First-principles data

| compound | symmetry | case | functional | remark | defect formation energy [eV] |
|---|---|---|---|---|---|
| Mg6CuGaO8 | P4/mmm, #123 | neutral antisite Cu on the Mg sublattice (Cu_Mg) (site 1 of 3), 32 atoms per supercell, pure elements as reference | LDA | doubtful: it includes the strain energy of another functional's geometry | 4.39 |
| KHfO3 | C2/m, #12 | neutral K-site vacancy (V_K), 40 atoms per supercell, pure elements as reference | r2SCAN | - | 3.48 |
| Y4Ir7Ge6 | Im-3m, #229 | neutral antisite Ge on the Ir sublattice (Ge_Ir) (4-fold site), 34 atoms per supercell, pure elements as reference | r2SCAN | - | 1.08 |
| H-type La2Si2O7 | P-1 | neutral La vacancy (site 1 of 4), 44-atom cell, from the pure elements | HSE06 | doubtful: it includes the strain energy of another functional's geometry | 16.27 |
| Mg2Zn5S7 | R3m, #160 | neutral Mg-site vacancy (V_Mg) (site 2 of 2), 42 atoms per supercell, pure elements as reference | PET-OMat-S (machine-learned potential) | - | 5.22 |
| Ga3P2As | P3m1, #156 | neutral antisite As on the Ga sublattice (As_Ga) (site 4 of 6), 48 atoms per supercell, pure elements as reference | MS0 | doubtful: it includes the strain energy of another functional's geometry | 2.50 |
| Ga5AlN5P | Cm, #8 | neutral antisite P on the N sublattice (P_N) (site 5 of 5), 36 atoms per supercell, pure elements as reference | r2SCAN+SOC | doubtful: it includes the strain energy of another functional's geometry | 2.32 |
| SnGe4Si9 | R3m, #160 | neutral antisite Ge on the Si sublattice (Ge_Si) (site 8 of 9), 42 atoms per supercell, pure elements as reference | HSE06 | doubtful: it includes the strain energy of another functional's geometry | -0.01 |